First-principles data

amorphous gallium zinc oxide with an atomic Ga:Zn ratio of 5:1, Ga atom (bonded to 4 O; 3.19 Å from the defect) at an O vacancy (charge 0; the missing O was bonded to 3 Ga; nearest metals Ga at 1.6 Å, Ga at 1.7 Å, Ga at 2.3 Å, Ga at 3.2 Å and Ga at 3.3 Å); r2SCAN meta-GGA (remark: such values missed their lab check; a learned potential made the glass; includes a lasting rearrangement of the glass); ⁷¹Ga quadrupolar coupling constant C_Q -12.1 MHz; η_Q 0.42
amorphous Ga-Zn oxide (Ga:Zn = 2:1), Ga atom (bonded to 4 O at 1.81 to 1.94 Å) (the lower in coupling of 2 such), defect-free, quenched sample 7; r2SCAN meta-GGA (remark: such values missed their lab check; a learned potential made the glass); ⁷¹Ga quadrupolar coupling constant C_Q 18.4 MHz; η_Q 0.53
Ga2O3 in the amorphous state, Ga atom (bonded to 5 O at 1.86 to 2.04 Å), defect-free, quenched sample 7; r2SCAN meta-GGA (remark: such values missed their lab check; a learned potential made the glass); ⁷¹Ga quadrupolar coupling constant C_Q -27.1 MHz; η_Q 0.40